crystal  space group  system  method  result
NaLiRaSnSe<sub>4</sub>  I-4  under biaxial strain of -1.6% in the (001) plane  PBEsol  median energy of the optical transitions 5.013 eV; energy relative to the unstrained cell 3.151 meV/atom; mean in-plane stress, positive in tension -1.099 GPa
Cu<sub>2</sub>BiSbS<sub>2</sub>Cl<sub>4</sub>  Amm2  -  BEEF-vdW  median energy of the optical transitions 4.345 eV
ordered Al<sub>0.75</sub>Ga<sub>0.25</sub>N  Pm-3m  -  SCAN  median energy of the optical transitions 9.818 eV
CH<sub>6</sub>N<sub>3</sub>O<sub>4</sub>Re  P-1  external pressure of 6 GPa  r2SCAN+rVV10  median energy of the optical transitions 8.100 eV
Al4GeO4  Cmc21  -  TASK  median energy of the optical transitions 7.662 eV
KHSe  Cc  -  PBEsol  median energy of the optical transitions 7.027 eV
2H delafossite CuAlO<sub>2</sub>  -  -  MN15-L  median energy of the optical transitions 4.704 eV
CaTiP2O8  C2/m, no. 12  -  r2SCAN  median energy of the optical transitions 9.445 eV
Al<sub>3</sub>BNP<sub>3</sub>  Cm  under biaxial strain of -2% in the (010) plane  mBEEF  median energy of the optical transitions 5.607 eV
HfOI<sub>2</sub>  R3m  external pressure of 0.5 GPa  r2SCAN+D3(BJ)  median energy of the optical transitions 5.359 eV
zinc lutetium aluminum selenide (ZnLuAlSe<sub>4</sub>)  I-4  external pressure of 4 GPa  HSE06+BSE  median energy of the optical transitions 4.936 eV
potassium tantalum nitride (KTaN<sub>2</sub>)  Fd-3m  -  r2SCAN  median energy of the optical transitions 5.011 eV